SrY2F8 [P4/mmm], neutral Y interstitial, 33-atom cell | SCAN+rVV10 | computed maximum gap around the Fermi energy 6.576 eV | computed HOMO-LUMO energy gap ΔE_HL 0.000 eV
α-OsP4 [P2_1/c, no. 14] | r2SCAN+SOC (remark: doubtful: it includes the strain energy of another functional's geometry) | formation energy -0.44 eV per atom
Pb3SnSe4 [Pmn2_1, no. 31], neutral lead on the selenium site (site 3 of 3), 32-site supercell | r2SCAN meta-GGA | avg. 1NN radial relaxation around the defect (+ outward, − inward) 0.059 angstrom | max. displacement of host atoms 0.388 angstrom
calcium-intercalated graphite (CaC6) | vdW-DF2 | D(E) averaged from about 0.4 eV below to about 0.4 eV above E_F 0.202 states/eV per atom